Simulation summary

When Mg on Al's site at the I1 stacking fault on (0001) in AlN (space group P63mc) (charge -1) is calculated with PBEsol on r2SCAN geometries (remark: not checked against measurements), the segregation energy (on the site nearest the fault plane, negative if bound, from the side of the polar fault on which the guest's energy is lower) is 0.206 eV and the segregation energy (on the lowest site near the fault, negative if bound, from the side of the polar fault on which the guest's energy is lower) is 0.008 eV.
When Mo(cyclo[CCHCHCHCHCH]) on the Mo(321) surface is calculated with optB88-vdW//rev-vdW-DF2 (remark: the same calculation in rev-vdW-DF2 missed its lab check), the formation energy (against Mo(s), CH4(g) and H2(g)) is 4.78 eV.
When As on Si's site next to interstitial C in diamond cubic Si (space group Fd-3m) (charge 0, spin 1/2, about Cs symmetry, nucleus: Si with 1 C at 1.86 Å and 3 Si at 2.32 to 2.43 Å, 1.86 Å from the atom with the most spin) is calculated with DD-PBE0 on HSE06 geometries (remark: sensitive to the k-mesh), the net spin on the atom (in its Voronoi cell) is 0.016 electrons.
We ran r2SCAN+rVV10 with PBEsol's Born charges and ε∞ on rutile-type TiO2 with 1 Al on the Ti sublattice and 1 F on the O sublattice per 8-formula-unit cell (lowest arrangement found, (110) film clamped to the lattice of SnO2, space group P1, the ideal rutile cell's axes a ≤ b, single domain at 0 K and fixed strain) (remark: this method missed its lab check; the cell is polar, so this may be a frozen ferroelectric's response; undoped rutile TiO2 comes out much too soft) and found that its permittivity between fields of ±1 MV/cm (normal to the film) is 40.4, its polarization induced by 1 MV/cm (normal to the film, in the stiffer sense) is 3.40 μC/cm² and its energy density stored at 1 MV/cm (normal to the film, in the stiffer sense) is 1.69 J/cm³.
When an ordered monolayer of the amine C10H6F17N (R-NH2 → RNH2*, R = 1H,1H,2H,2H-perfluorodecyl) on bare Cu2O(111) (3.23 molecules per nm², 1 per cell) is calculated with BEEF-vdW on rev-vdW-DF2 geometries (remark: not checked against measurements; a non-stoichiometric surface may be more stable; includes a rearrangement of the surface), the reaction energy per molecule (from the uncoated surface and the gas, negative if favourable) is -2.28 eV.
When the reaction W(CO)(PH3)⁺(g) → W(CO)(g) + PH3⁺(g) is calculated with ωB97M-V//ωB97X-D3(BJ) (remark: not checked against measurements; a ground state's spin is unsure), the dissociation energy at 0 K is 5.12 eV.
We ran PBEsol on r2SCAN geometries on the model's 5 W atoms bonded to eight W and one O in the electrode in a stack of W(110)–amorphous SiO2–W(110) junction with O added at an areal density of 1.8 nm⁻² (remark: atoms' shifts narrowly missed their lab check; one small model of the interface; the stack has a lower, rebuilt form) and found that its mean initial-state W 4f binding-energy shift (relative to the mean line inside the electrode) is 0.12 eV, its lowest initial-state W 4f binding-energy shift (relative to the mean line inside the electrode) is 0.00 eV and its highest initial-state W 4f binding-energy shift (relative to the mean line inside the electrode) is 0.18 eV.
We ran rev-vdW-DF2 on IrI2* dissociation to IrI* + I* at the (111) surface of iridium (remark: this method missed its lab check) and found that its activation barrier from the adsorbed reactant is 0.30 eV.